First-principles data

- gas-phase DEA reaction CHF2CF2CHF2 + e⁻ → CHF2CF2CF2⁻ + H, parent molecule: 1,1,2,2,3,3-hexafluoropropane: r²SCAN-D4//ωB97X-D3(BJ) (remark: not checked against measurements) Eth (thermochemical, 0 K) 2.44 eV